Computed values

Crystal & Space group & Case & measured & Theory & Remark & Result \\
\hline
HfAuGa & F$\bar{4}$3m & - & - & r2SCAN-L & - & directionally averaged hole effective mass (harmonic mean) 0.515 mₑ \\
GaAl$_3$BP$_5$ & R3m & - & - & r2SCAN+rVV10 & - & calculated band gap E$_g$ 1.18 eV \\
CsNa$_2$As & R3m & - & - & DFT-PBEsol & - & electronic density of states near the Fermi level (within about 0.2 eV) 0.256 states/eV per atom; Fermi-surface average of v$_F$ 1.262 10⁵ m/s; G$_H$ 6.80 GPa; Young's modulus E in the Hill approximation 17.41 GPa; elastic stiffness coefficient c$_{11}$ 37.21 GPa; elastic stiffness coefficient c$_{12}$ 10.10 GPa \\
CuAl & Pm$\bar{3}$m & biaxially strained by +2.4% in the (001) plane, cell otherwise fixed & - & DFT (LDA) & - & lowest optical-branch frequency at the BZ center (negative for an imaginary mode) 239.3 cm^-1 \\
Rb2HfF6 & P-3m1 & - & - & DFT-HSE06 & doubtful: it includes the strain energy of another functional's geometry & E$_f$ -3.56 eV atom⁻¹ \\
Ge$_7$STe$_6$ & R$\bar{3}$m & - & - & DFT-PBEsol & - & lowest optical-branch frequency at the BZ center (negative for an imaginary mode) -96.15 cm^-1 \\
BeHg$_2$Cd$_2$S$_5$ & Imm2 & - & - & DFT-PBEsol & - & transverse acoustic velocity v$_T$ in polycrystalline form 1.879 km/s; Debye temperature Θ$_D$ from the average sound velocity 223.1 K \\
Co$_2$AlSi$_2$ & P$\bar{3}$m1 & under biaxial strain of +2% in the (0001) plane & - & r2SCAN+rVV10 & - & electronic density of states near the Fermi level (within about 0.2 eV) 0.314 states/eV per atom \\
SnCd3Te4 & I-42m & - & - & DFT-PBEsol & - & E$_f$ -0.24 eV atom⁻¹ \\
CaP$_2$N$_4$ & Cc & - & - & DFT-HSE06 & - & calculated band gap E$_g$ 5.00 eV \\
CsKSb2SSe3 & P1 & -0.75% biaxial strain in the (001) plane & - & DFT (LDA) & - & E$_{strained}$ − E$_{unstrained}$ 0.281 meV/atom; half-trace of the in-plane stress tensor (compression negative) -0.187 GPa \\
monoclinic Ta3NbAsSb3 & Cm & - & - & DFT-r2SCAN & - & volume per atom 20.2 Å3/atom \\
CoNiZnGe & I$\bar{4}$m2 & - & - & DFT-PBEsol & - & lowest optical-branch frequency at the BZ center (negative for an imaginary mode) 113.5 cm^-1 \\
CaNa$_2$SiSTe$_3$ & Cm & - & - & DFT-r2SCAN & - & volume per atom 28.7 Å3/atom \\
Sc2NiSb & Amm2 & - & - & DFT-HSE06 & without LO-TO splitting & highest-frequency Γ mode without LO–TO splitting 246 cm^-1 \\
2H-Si & - & under biaxial strain of -0.75% in the (0001) plane & unstrained Si (diamond, Fd-3m): smallest direct gap = 3.4 eV (approximate) & SCC-DFTB (tight binding) & - & calculated smallest direct gap 1.319 eV \\